With optB86b-vdW, we obtain for an antiparallel bilayer of GaS in AbbA CbbC stacking (stacking notation starts at the bottom, capitals mark anions) (remark: not checked against measurements) an interlayer shear phonon frequency with the layers treated as rigid of 16.5 cm-1 and a wavenumber of the rigid-layer breathing mode of 29.3 cm-1.